Calculated properties

Compound; Symmetry; System; Functional; Formation energy [eV/atom]
Mg8Lu4H; Cm, No. 8; treated as non-magnetic; r2SCAN meta-GGA; -0.09
Zn2Cu3Pt5; R-3m, No. 166; -; r2SCAN meta-GGA; -0.37